First-principles data

[Cu(OH)2]⁻ anion in water, linear, S = 0 / B3LYP-D4/C-PCM with no outer waters / copper–hydroxide bond length 1.853 Å